Q: What does DFT (PBEsol) give for CsKNa2Te2 (space group No. 164)?
A: The volume is 36 Å³/atom.